{"compound": "ordered Ga0.5Al0.5P", "space_group": "P3m1", "method": "DFT-PBEsol", "hole mass (harmonic mean over directions) [m_e]": 0.323}
{"compound": "Rh3Ni3Ag2Al8", "space_group": "P4/mmm", "method": "PET-OMat-S (machine-learned potential)", "bulk modulus [GPa]": 148}